PET-OMAD-S (machine-learned potential) gives GaB2N2P [P3m1] an atomic volume of 9.6 Å³/atom.
PET-OMat-S (machine-learned potential) gives PdNi3Si4 [Pm] (+2% uniaxial strain along [001]) an atomic volume of 12.9 Å³/atom.
DFT (PBE) predicts that Hf2CN [R-3m] (+2% biaxial strain in the (11-20) plane) has an atomic volume of 12.4 Å³/atom.
DFT (PBEsol) predicts that In7P5As2 [R3m] (under uniaxial strain of +1.2% in the [0001] direction) has an atomic volume of 26.4 Å³/atom.
DFT (PBE) predicts that Mg2Cd2S3Se [Cmmm] (-2% biaxial strain in the (010) plane) has an atomic volume of 19.7 Å³/atom.
r²SCAN+rVV10 predicts that PbGe3Se4 [Pm] (biaxially strained by -1.5% in the (001) plane) has an atomic volume of 24.3 Å³/atom.
PBE+U gives CsFeMnO4 [Cm] an atomic volume of 19.9 Å³/atom.
PBE+D3(BJ) gives 3R-MoSSe an atomic volume of 18.4 Å³/atom.